Computed values

clean tungsten (110) surface, reaction toluidine → C7H8N* + H* (by C-H scission; toluidine = p-toluidine), 1.13 nm² supercell by r2SCAN+rVV10 → C–H separation at the saddle point for the bond that breaks 1.33 angstrom, lower bound on ν_imag of the transition state 481 cm⁻¹, zero-point energy of the transition state less that of the separated reactants -0.19 eV